DFT results

r2SCAN+rVV10 with HSE06 band edges gives the orthorhombic CaB₂O₄(001)/rhombohedral RbErS₂(101̄4) interface (remark: 4f levels left out) an Ev(CaB₂O₄) - Ev(RbErS₂) of -2.58 eV and an Ec(CaB₂O₄) - Ec(RbErS₂) of 1.48 eV. r2SCAN+rVV10 with HSE06 band edges gives the antifluorite Na₂Te(111)/trigonal CaMg₂N₂(0001) interface an Ev(Na₂Te) - Ev(CaMg₂N₂) of -1.38 eV and an Ec(Na₂Te) - Ec(CaMg₂N₂) of -1.96 eV. r2SCAN+rVV10 with HSE06 band edges predicts that the tetragonal AlGaAs₂(112) [zincblende (110)]/M'-type GdTaO₄(001) interface (remark: 4f levels left out) has an Ev(AlGaAs₂) - Ev(GdTaO₄) of 3.86 eV and an Ec(AlGaAs₂) - Ec(GdTaO₄) of 0.00 eV. r2SCAN+rVV10 with HSE06 band edges predicts that the t-HfO₂(100)/cubic In₂O₃(110) interface has an Ev(HfO₂) - Ev(In₂O₃) of 0.08 eV and an Ec(HfO₂) - Ec(In₂O₃) of 3.79 eV. r2SCAN+rVV10 with HSE06 band edges predicts that R-3 MnTiO3(10-14) on R-3c NdAlO3(11-20) (remark: 4f levels left out) has an Ev(MnTiO₃) - Ev(NdAlO₃) of 1.69 eV and an Ec(MnTiO₃) - Ec(NdAlO₃) of -0.63 eV. r2SCAN+rVV10 with HSE06 band edges gives the tetragonal ZnSiAs₂(110)/tetragonal CuInS₂(110) interface (remark: not checked against measurements) an Ev(ZnSiAs₂) - Ev(CuInS₂) of 0.52 eV and an Ec(ZnSiAs₂) - Ec(CuInS₂) of 1.02 eV. r2SCAN+rVV10 with HSE06 band edges predicts that Fm-3m SrS(100) on F-43m SiGe(110) has an Ev(SrS) - Ev(SiGe) of -2.40 eV and an Ec(SrS) - Ec(SiGe) of 0.00 eV. r2SCAN+rVV10 with HSE06 band edges gives the cubic Cu₃TaS₄(100)/tetragonal BaWO₄(001) interface an Ev(Cu₃TaS₄) - Ev(BaWO₄) of 2.75 eV and an Ec(Cu₃TaS₄) - Ec(BaWO₄) of -0.62 eV.